At the r2SCAN+rVV10 level, the reaction Ge2H6(g) → GeH3* + GeH3* (dissociative adsorption) at the two atoms of one dimer (bare Si and bare Si) on otherwise Cl-terminated Si(001)-(2×1) (in-plane supercell area 2.36 nm²) (remark: not checked against measurements) shows a binding energy before reaction (negative if bound) of -0.78 eV and an E(product) − E(separated reactants) of -2.67 eV.
At the r2SCAN+rVV10 level, the etch step (*O)3SiH + H2O(g) → (*O)3Si(OH) + H2(g) (H2O replacing H) on α-cristobalite SiO2(101) with 4.9 Si-H per nm² (A<sub>cell</sub> = 1.63 nm²) (remark: not checked against measurements) shows a binding energy of the reactant to the surface (negative if bound) of -0.28 eV, an E(separated products) − E(separated reactants) of -1.08 eV, a reaction energy ΔE<sub>r</sub> (free reactants to adsorbed products, desorption excluded) of -1.14 eV and a desorption energy of the gas-phase product of 0.06 eV.
At the RPBE//r2SCAN+rVV10 level, the reaction Ge2H6(g) → GeH3* + GeH3* (dissociative adsorption; the two halves go to facing atoms of two dimer rows) at whichever two nearby dimer atoms give the lowest path (bare Ge and bare Ge) on clean strained Ge(001)-(2×1), ε<sub>∥</sub> = −3.0% (in-plane supercell area 2.41 nm²) (remark: not checked against measurements) shows a binding energy before reaction (negative if bound) of 0.21 eV and an E(product) − E(separated reactants) of -0.50 eV.
At the r2SCAN+rVV10 level, the etch step NF3(g) → 2 F (each on 3 Co) + NF (on 3 Co) (NF3 breaking its N-F bond) on bare Co(0001) (0.84 nm² cell) (remark: not checked against measurements) shows an initial-state adsorption energy E<sub>ads</sub> (negative values indicate binding) of -0.40 eV and an energy of the product relative to the separated reactants of -6.63 eV.
At the HSE06-D3(BJ)//r2SCAN+rVV10 level, the reaction NH3(g) + CH3* → NH2* + CH4(g) (exchange with a surface group; the molecule's H atom bonds to the surface group's C atom, and the rest of the molecule stays on the surface) at a surface Ga atom on otherwise hydrogen-covered Al<sub>0.25</sub>Ga<sub>0.75</sub>N(0001) surface (H adatoms at 0.75 per surface atom, one of them on an adjacent Ga, 1.04 nm² cell) (remark: not checked against measurements; one random arrangement of the alloy) shows a binding energy before reaction (negative if bound) of -2.07 eV, an energy of reaction between isolated reactants and isolated products of -0.71 eV and an E(adsorbed products) − E(separated reactants), before desorption of -0.64 eV.
At the rev-vdW-DF2//r2SCAN+rVV10 level, the etch step (*N)2(*NH)Si(NH2) + COF2(g) → (*N)2(*NH)SiF + NH2(COF)(g) (COF2 replacing NH2) on β-Si<sub>3</sub>N<sub>4</sub>(0001) terminated with 6.0 NH<sub>2</sub>/nm² and 6.0 NH/nm² (1.50 nm² slab cell) (remark: not checked against measurements) shows an initial-state adsorption energy E<sub>ads</sub> (negative values indicate binding) of -0.54 eV, an E<sub>rxn</sub>, isolated reactants to isolated products of -1.61 eV, an energy of the adsorbed products relative to the separated reactants, before desorption of -2.24 eV and a desorption energy (E<sub>des</sub>) of the gas-phase product of 0.64 eV.
At the r2SCAN+rVV10 level, the ligand transfer F* + AlCl(CH3)2 → CH3* + AlFCl(CH3), which hands CH3 to a top Al atom (originally bonded to 3 O and 3 F) on fluorinated (0001)-oriented alpha-phase Al<sub>2</sub>O<sub>3</sub>, fluorine areal density 15.3×10¹⁴ cm⁻² (1.37 nm² slab cell) (remark: not checked against measurements) shows an initial-state adsorption energy E<sub>ads</sub> (negative values indicate binding) of -0.40 eV and a ΔE<sub>r</sub> between separated reactants and separated products, surface in its lowest-lying structure found of 1.01 eV.
According to HSE06-D3(BJ)//r2SCAN+rVV10, the reaction Si3H8(g) → SiH(SiH3)2* + H* (dissociative adsorption; SiH(SiH3)2 goes to the Ge atom and H to the Si atom) at neighbouring atoms of two dimers in one row (bare Si and bare Ge) on adsorbate-free Si(001)-(2×1) (in-plane supercell area 2.36 nm²) (remark: not checked against measurements) has a binding energy before reaction (negative if bound) of -1.03 eV.
According to rev-vdW-DF2//r2SCAN+rVV10, the reaction MoO2Cl2 → MoO2Cl* + Cl* (dissociative adsorption) on GaAs(110) clean surface (in-plane supercell area 1.35 nm²) (remark: not checked against measurements) has a binding energy before reaction (negative if bound) of -1.21 eV and an E(product) − E(separated reactants) of -1.51 eV.
According to rev-vdW-DF2//r2SCAN+rVV10, the reaction O-H* + AlMe2(OiPr) → O-AlMe(OiPr)* + CH4 (first ligand exchange) on hydroxylated monoclinic HfO2(-111), with 2.3 terminal OH and 2.3 bridging OH per nm² (A<sub>cell</sub> = 1.31 nm²) (remark: not checked against measurements) has an initial-state adsorption energy ΔE<sub>ads</sub> (negative if energetically favourable) of -2.83 eV, an E(separated products) − E(separated reactants) of -3.84 eV, a reaction energy from separated reactants to separated products at the most favorable site found of -3.94 eV, an energy of reaction with all products still adsorbed, relative to the isolated reactants of -4.10 eV and a desorption energy E<sub>des</sub> of the gaseous product of 0.25 eV.
At the r2SCAN+rVV10 level, the reaction GeH4(g) → GeH3* + H* (dissociative adsorption; GeH3 goes to the P atom and H to the Si atom) at the two atoms of one dimer (bare Si and bare P) on adsorbate-free Si(001)-(2×1) (in-plane supercell area 2.36 nm²) (remark: not checked against measurements) shows a binding energy before reaction (negative if bound) of -0.16 eV and an E(product) − E(separated reactants) of -1.60 eV.
At the RPBE//r2SCAN+rVV10 level, the reaction HfCl4 → HfCl3* + Cl* (dissociative adsorption) on bare MgO(100) (1.41 nm² cell) (remark: not checked against measurements) shows a binding energy before reaction (negative if bound) of -0.81 eV.